First-principles data

| compound | symmetry | case | theory | remark | result |
|---|---|---|---|---|---|
| C4CrSiTi2 | P3m1, trigonal | - | DFT-PBEsol | - | highest spin magnetic moment among all atomic sites 1.690 Bohr magnetons |
| MgSe2Te2Zn3 | Cmm2, orthorhombic | - | mBJ | - | median energy of optical excitations 5.882 eV |
| VO2 (vanadium dioxide) | Fm-3m, cubic | - | BEEF-vdW | - | total magnetic moment per atom 0.33 μB/atom |
| AlHf2N5TiW | Imm2, orthorhombic | under uniaxial strain of -2% in the [010] direction | PET-OMat-S (machine-learned potential) | - | strain-induced change in total energy 6.701 meV/atom; uniaxial stress (tension positive) -10.74 GPa |
| Ca4O10Ti3 | I4/mmm, tetragonal | P = 5 GPa | DFT-PBEsol | - | me* 0.54 mₑ |
| BrCl5Cs2Ge | I4mm, tetragonal | under uniaxial strain of +3% in the [001] direction | hybrid DFT (HSE06) | - | lattice parameter along the a axis 7.460 angstrom; unit-cell parameter c 10.79 angstrom; ρ_calc 3.294 g cm⁻³; mean nearest-neighbour (NN) spacing 2.644 angstrom; distance from chlorine to the closest atom in its first coordination shell 2.303 angstrom; longest Cl bond length in the first coordination shell 2.304 angstrom |
| paraelectric Bi2O9PbTa2 | - | fixed BaBi2Ta2O9 cell | WC | - | computed band gap 1.73 eV |
| C7H4BrNO | P21 | - | r2SCAN+D3(BJ)-ATM | - | me* 5.48 mₑ |
| La5AgS8 | I-4 | +0.8% biaxial strain in the (100) plane | DFT-PBEsol | - | strain-induced change in total energy 0.759 meV/atom; mean in-plane stress σ∥ (positive = tensile) 0.904 GPa |
| alpha-O4TeV | - | - | HSEsol | - | computed band gap 2.40 eV |
| AgMnS4Ti | Imma, orthorhombic | -3% isotropic strain within the (001) plane | PBEsol+DMFT | - | largest paramagnetic-state d-shell local moment at long times 3.832 Bohr magnetons; largest unscreened (instantaneous) d-shell local moment 3.959 Bohr magnetons |
| Ag2AlCu2Ga2InSe4Te4 | C2, monoclinic | (100) plane strained biaxially by +2%, remaining dimensions unchanged | rMS-RPBEl | - | computed band gap 0.33 eV |
| GeLaPd3 | Imma, orthorhombic | - | hybrid DFT (HSE06) | - | computed band gap 0.00 eV |
| Li3Mg | Fm-3m, cubic | fixed Li3Tl cell | WC | - | computed band gap 0.00 eV |
| Hf3Sn | Pm-3n, cubic | - | OFR2 | - | atomic volume 21.1 A^3/atom |
| K4Pt2SeTe3 | Cm, monoclinic | (100) plane strained biaxially by +1.6%, remaining dimensions unchanged | DFT (r2SCAN) | doubtful | me* 0.42 mₑ |